Calculated properties

## PtNi2, (010) film, about 11 Å thick, with Fe for the outermost Ni
HSE06 hybrid DFT results
calculated band gap: 0.00 eV

## SnGeSe4 (space group P21/m)
rev-vdW-DF2 results
density of states within about 0.4 eV of the Fermi level: 0.330 states/eV per atom

## CuTi₆TeSe (space group P6̄)
SevenNet-0 (machine-learned potential) results
bulk modulus: 110 GPa

## VNb₂Si₂ (space group P4/mbm)
HSE06 hybrid DFT results
density of states within about 0.4 eV of the Fermi level: 0.446 states/eV per atom

## Zr₃S₄Te₂ (space group P3m1), neutral S vacancy (site 2 of 4), simulation box of 36 atoms
HSE06+D3(BJ) results
density of states within about 0.4 eV of the Fermi level: 0.219 states/eV per atom

## CdZn4Se4Te (space group R3m)
r2SCAN meta-GGA results
volume: 25.0 Å³ per atom

## Al₃B₅N₅P₃ (space group Cm), isolated sheet, thickness 1 layer
rVV10 results
remark: doubtful
ionization energy: 5.04 eV

## Al₆CuRh₅ (space group Immm), (001) surface plane, 19.1 Å thick
vdW-DF3-opt1 results
density of states within about 0.2 eV of the Fermi level: 0.360 states/eV per atom

## Pd2Te, (001) film, about 12 Å thick, with Ag for the outermost Pd
SCAN+rVV10 results
work function: 4.03 eV

## TlPbCsBr₆ (space group P312), (112̄0) surface plane, 15.1 Å thick
HSEsol+SOC results
electron affinity: 5.00 eV

## In2GaBAs4 (space group Pmm2), C substituting for As (next to 2 B), 1 in 16
MACE-MPA-0 (machine-learned potential) results
substitution energy: 1.29 eV

## IrBaNaH₆ (space group F4̄3m), Ti atom occupying an Ir lattice site, sublattice concentration 1/4
HSE06 hybrid DFT results
net spin moment of the cell: 1 μB
largest spin moment on one atom: 0.550 μB